First-principles data

Fe4Ir5Ga (P4/mmm) | r2SCAN | dNN(Fe–Ir) 2.58 Å | dNN(Ir–Ga) 2.60 Å
La7In (Fm-3m) | r2SCAN | dNN(La–In) 3.64 Å | smallest lanthanum–lanthanum separation d_min 3.64 Å